chlorinated α-Al2O3(0001) with surface densities of 5.1 nm⁻² terminal Cl and 5.1 nm⁻² bridging OH, reaction O-H* + SiH3(NiPr2) → O-SiH3* + HNiPr2 (first ligand exchange), lateral cell area of 1.37 nm²; r2SCAN+rVV10; ΔZPE_ads before reaction 0.01 eV; zero-point energy correction to the reaction energy from the separated reactants to the separated products 0.03 eV
LaF3(0001), ligand transfer F* + B(OCH3)3 → OCH3* + BF(OCH3)2, which hands OCH3 to a top La atom (originally bonded to 9 F), 1.33 nm² cell; r2SCAN+rVV10; zero-point energy correction to the pre-reaction adsorption energy 0.04 eV
hydroxylated ZnO (wurtzite) (0001), 5.6 bridging OH/nm^2, reaction O-InMe(dmp)* + H2O → O-In(OH)(dmp)* + CH4 (co-reactant's ligand exchange; following O-H* + InMe2(dmp) → O-InMe(dmp)* + CH4; the grafted In is bonded to one O and one OH of the surface; dmp = 3-dimethylaminopropyl), lateral cell area of 1.08 nm²; r2SCAN+rVV10 (remark: the polar slab has an unscreened field; the reference surface relaxed to a lower form); ΔZPE_ads before reaction 0.12 eV
a-SiO2 surface, F surface density 4.1 nm⁻², etch step (*O)SiF3 + CF3(g) → *OCF3 + SiF3(g) (CF3• breaking the last Si-O back bond, from the O side; once the site has reacted with 2 HF), initial first coordination shell of one Si: F at 1.56, 1.57, 1.57 Å and O at 1.60 Å, in-plane cell area 1.45 nm²; r2SCAN+rVV10 (remark: one patch of a glass that a learned potential made; one site of one small amorphous model; the surface is metastable, as it has a lower form); zero-point energy correction to the pre-reaction adsorption energy 0.02 eV; zero-point energy correction to the reaction energy, from separated reactants to separated products 0.01 eV
hydroxyl-terminated hexagonal La2O3(0001) with a surface OH density of 10.0 nm⁻², reaction O-H* + Zr(NEtMe)4 → O-Zr(NEtMe)3* + HNEtMe (first ligand exchange), lateral cell area of 1.20 nm²; r2SCAN+rVV10; ΔZPE_ads before reaction 0.03 eV; zero-point energy correction to the reaction energy from the separated reactants to the separated products 0.06 eV
LiF(100), ligand transfer F* + AlCl(CH3)2 → Cl* + AlF(CH3)2, which hands Cl to a top Li atom (originally bonded to 5 F), A = 1.18 nm² per surface cell; r2SCAN+rVV10; zero-point energy correction to the pre-reaction adsorption energy 0.05 eV; zero-point energy correction to the reaction energy, from separated reactants to separated products 0.00 eV
Ge(100)-(2×1) with each dimer carrying OH on one atom and H on the other, OH always on the same side of the row, reaction O-H* + ZrCp(NMe2)3 → O-Zr(C5H5)(NMe2)2* + HNMe2 (first ligand exchange), lateral cell area of 1.28 nm²; r2SCAN+rVV10; ΔZPE_ads before reaction 0.03 eV; zero-point energy correction to the reaction energy from the separated reactants to the separated products 0.03 eV
clean m-WO3(001), etch step CCl4(g) → CCl3 (near the surface, with no covalent bond to it) + Cl (on 1 W), where the CCl3 is held as a cation (CCl4 breaking its C-Cl bond), A = 1.08 nm² per surface cell; r2SCAN+rVV10; zero-point energy correction to the pre-reaction adsorption energy 0.02 eV; change in zero-point energy from the separated reactants to the product 0.03 eV
clean InAs(001)-β2(2×4), reaction In(CH3)3(g) → In(CH3)2* + CH3* (dissociative adsorption; In(CH3)2 goes to the As atom and CH3 to the In atom) at a threefold atom at the trench's edge and the dimer atom that it bears (bare In and bare As), 2.96 nm² cell; r2SCAN+rVV10; ΔZPE_ads before reaction 0.02 eV; zero-point correction to ΔE_rxn, from the separated reactants to the product 0.04 eV
4H-SiC(000-1) with one H on each top C atom, etch step (*Si)3CH + Cl(g) → (*Si)3C• + HCl(g) (Cl• taking H), A = 0.98 nm² per surface cell; r2SCAN+rVV10 (remark: on the hexagonally stacked one of this polytype's two terraces; the gas has taken charge in one state, which semilocal DFT tends to put too low; without the halogen atom's spin-orbit coupling); zero-point energy correction to the pre-reaction adsorption energy 0 eV
clean GaP(001)-2×4 with mixed dimers, reaction In(CH3)3(g) → In(CH3)2* + CH3* (dissociative adsorption; In(CH3)2 goes to the P atom and CH3 to the Ga atom) at the two atoms of one dimer (bare Ga and bare P), 2.36 nm² cell; r2SCAN+rVV10; ΔZPE_ads before reaction 0.03 eV
β-Si3N4(0001) functionalized with 6.0 NH2 and 6.0 NH per square nanometer, reaction N-SiH2(NHtBu)* + N → N-SiH(NHtBu)* + NH (hydrogen abstraction by a radical; following N-H* + SiH2(NHtBu)2 → N-SiH2(NHtBu)* + tBuNH2; the grafted Si is bonded to one NH of the surface), lateral cell size 1.50 nm²; r2SCAN+rVV10 (remark: no other adsorption site was searched); ZPE correction to E_ads (before reaction) 0.01 eV
fivefold site on the (01-12) surface of GaF3, ligand transfer F* + SiCl4 → Cl* + SiFCl3, which hands Cl to a top Ga atom (originally bonded to 5 F; already with 1 Cl in place of as many F), A = 2.01 nm² per surface cell; r2SCAN+rVV10; zero-point energy correction to the pre-reaction adsorption energy 0.02 eV
bare GaN(10-10), etch step *GaBr + HBr(g) → *GaBr-Br + H (on 1 N), where Br is shared with Ga (HBr splitting its H-Br bond; once the site has reacted with 1 HBr), 0.99 nm² cell; r2SCAN+rVV10; ZPE correction to E_ads (before reaction) 0.01 eV
monoclinic HfO2(-111) bearing 2.3 terminal OH and 2.3 bridging OH per nm² (hydroxylated), reaction O-H* + GaMe3 → O-GaMe2* + CH4 (first ligand exchange), lateral cell size 1.31 nm²; r2SCAN+rVV10 (remark: includes a rearrangement of the surface; other bonds change too); ZPE correction to E_ads (before reaction) 0.08 eV